{"compound": "tetragonal MoNbO5", "space_group": "P4/nmm", "method": "DFT (LDA)", "D(E) averaged from about 0.4 eV below to about 0.4 eV above E_F [states/eV per atom]": 0.310}
{"compound": "orthorhombic BiAuOS", "space_group": "Cmme", "system": "neutral H(i), 32-atom supercell", "method": "DFT-PBEsol", "D(E) averaged from about 0.4 eV below to about 0.4 eV above E_F [states/eV per atom]": 0.101}
{"compound": "alpha-Cu3V2O8", "space_group": "P-1", "system": "C substituting for O (site 2 of 4), 1 in 16", "method": "DFT-PBEsol", "D(E) averaged from about 0.4 eV below to about 0.4 eV above E_F [states/eV per atom]": 0.281, "spin polarization P close to the Fermi level [%]": -32.19, "total spin magnetic moment of the cell [μB]": 1.999, "maximum site-projected spin moment [μB]": 0.487}
{"compound": "trigonal Pt5Se6Te4", "space_group": "P-3m1", "system": "Ga(Pt) (next to 3 Se and 3 Te), 1 out of 20", "method": "HSE06+D3(BJ)", "D(E) averaged from about 0.4 eV below to about 0.4 eV above E_F [states/eV per atom]": 0.207}